Computed values

r2SCAN gives chalcopyrite CuGaSe2 (I-42d) a shear modulus (Hill average) of 32.39 GPa, a Young's modulus (Hill average) of 84.16 GPa, an elastic constant C11 of 96.88 GPa, an elastic constant C12 of 55.59 GPa, an elastic constant C13 of 56.49 GPa and an elastic constant C33 of 97.77 GPa.

PET-OMAD-S (machine-learned potential) predicts that Mg2Hg4STe5 (P3m1) has a shear modulus (Hill average) of 10.92 GPa, a Young's modulus (Hill average) of 30.02 GPa, an elastic constant C11 of 58.01 GPa, an elastic constant C12 of 32.88 GPa, an elastic constant C13 of 27.77 GPa and an elastic constant C33 of 67.27 GPa.

PET-OMat-S (machine-learned potential) predicts that Al2 Cu1 Mg1 Pt2 Zr3 (Amm2, orthorhombic) has a shear modulus (Hill average) of 58.89 GPa, a Young's modulus (Hill average) of 152.6 GPa, a Poisson's ratio (Hill average) of 0.295, a longitudinal speed of sound in a polycrystal of 4.948 km/s, a transverse speed of sound in a polycrystal of 2.667 km/s and an elastic Debye temperature of 338.5 K.

SevenNet-0 (machine-learned potential) gives the Mg-Ta-Ir-Zn compound MgTaIrZn (F-43m, cubic) a shear modulus (Hill average) of 21.09 GPa, a Young's modulus (Hill average) of 60.65 GPa, an elastic constant C11 of 195.6 GPa, an elastic constant C12 of 146.2 GPa, an elastic constant C44 of 18.96 GPa and a Poisson's ratio (Hill average) of 0.438.

MACE-MPA-0 (machine-learned potential) gives the lithium barium calcium phosphide Li2BaCaP2 (P-3m1, trigonal) a shear modulus (Hill average) of 29.62 GPa, a Young's modulus (Hill average) of 73.66 GPa, an elastic constant C11 of 96.77 GPa, an elastic constant C12 of 25.63 GPa, an elastic constant C13 of 33.29 GPa and an elastic constant C33 of 60.34 GPa.

PET-OMAD-S (machine-learned potential) gives ordered Cs1.5K0.5Te (P-4m2, tetragonal) a shear modulus (Hill average) of 3.88 GPa, a Young's modulus (Hill average) of 10.46 GPa, an elastic constant C11 of 16.01 GPa, an elastic constant C12 of 10.16 GPa, an elastic constant C13 of 8.20 GPa and an elastic constant C33 of 17.58 GPa.

PET-OMat-S (machine-learned potential) predicts that Ge2 S8 Si1 Sn1 (P-4, tetragonal) has a shear modulus (Hill average) of 14.13 GPa, a Young's modulus (Hill average) of 33.37 GPa, an elastic constant C11 of 33.59 GPa, an elastic constant C12 of -0.86 GPa, an elastic constant C13 of 15.74 GPa and an elastic constant C33 of 38.47 GPa.

PET-MAD-S 1.6 (machine-learned potential) predicts that the potassium silver zirconium fluoride KAgZrF6 (P312, trigonal) has a shear modulus (Hill average) of 7.89 GPa, a Young's modulus (Hill average) of 21.27 GPa, an elastic constant C11 of 48.53 GPa, an elastic constant C12 of 35.31 GPa, an elastic constant C13 of 19.20 GPa and an elastic constant C33 of 17.50 GPa.

PET-OMat-S (machine-learned potential) gives the Nb-Cu compound NbCu (P4/mmm, tetragonal) a shear modulus (Hill average) of 40.83 GPa, a Young's modulus (Hill average) of 111.5 GPa, an elastic constant C11 of 177.1 GPa, an elastic constant C12 of 130.9 GPa, an elastic constant C13 of 107.2 GPa and an elastic constant C33 of 196.7 GPa.

PET-MAD-S 1.6 (machine-learned potential) gives S4 Te3 Y4 (C2/m, monoclinic) a shear modulus (Hill average) of 25.51 GPa, a Young's modulus (Hill average) of 65.96 GPa, a Poisson's ratio (Hill average) of 0.293, a longitudinal speed of sound in a polycrystal of 4.309 km/s, a transverse speed of sound in a polycrystal of 2.332 km/s and an elastic Debye temperature of 255.5 K.

PET-OMAD-S (machine-learned potential) predicts that the tantalum zirconium boride TaZrB4 (P6/mmm, hexagonal) has a shear modulus (Hill average) of 202.2 GPa, a Young's modulus (Hill average) of 469.0 GPa, an elastic constant C11 of 517.3 GPa, an elastic constant C12 of 66.71 GPa, an elastic constant C13 of 138.4 GPa and an elastic constant C33 of 357.4 GPa.

PET-OMAD-S (machine-learned potential) gives the Ca-Mg-Bi compound CaMgBi (I4/mmm, tetragonal) a shear modulus (Hill average) of 22.31 GPa, a Young's modulus (Hill average) of 56.09 GPa, an elastic constant C11 of 66.11 GPa, an elastic constant C12 of 34.49 GPa, an elastic constant C13 of 16.68 GPa and an elastic constant C33 of 78.30 GPa.